First-principles data

1. SiF3N(CH3)2_ad → N(CH3)2_ad + SiF3_ad on ZrSi2(021) (Si-term., c < a < b): rev-vdW-DF2 (remark: DFT didn't follow the whole path) N-Si separation at the saddle point for the dissociating bond 1.84 angstrom, modulus of the imaginary harmonic frequency of the transition structure on a rigid slab 90 cm⁻¹, net charge on the adsorbate at the saddle point (Bader partitioning) -0.31 e, ZPE difference between transition state and initial state -0.01 eV
2. reaction SiClN(C(CH3)(NCH3))(CH3)* → Me-amd* + SiCl* on Sc/Si-terminated ScSi(010) (axes c < a < b), Me-amd: N,N'-dimethylacetamidinate: rev-vdW-DF2 (remark: the barrier may be far too high, as the path may not begin at the reactant's lowest pose) N-Si separation at the saddle point for the dissociating bond 2.46 angstrom, modulus of the imaginary harmonic frequency of the transition structure on a rigid slab 157 cm⁻¹, net charge on the adsorbate at the saddle point (Bader partitioning) -1.45 e, ZPE difference between transition state and initial state 0.03 eV
3. reaction SiN(CH3)2* + H* → HN(CH3)2* + Si* on Ni/Si-terminated NiSi(010) (axes b < a < c): rev-vdW-DF2 (remark: the saddle is only one stage's, and another may be higher; DFT didn't follow the whole path) N-Si separation at the saddle point for the dissociating bond 1.84 angstrom, N···H distance in the TS geometry (bond making) 1.65 angstrom, modulus of the imaginary harmonic frequency of the transition structure on a rigid slab 553 cm⁻¹, net charge on the adsorbate at the saddle point (Bader partitioning) 0.21 e, ZPE difference between transition state and initial state -0.09 eV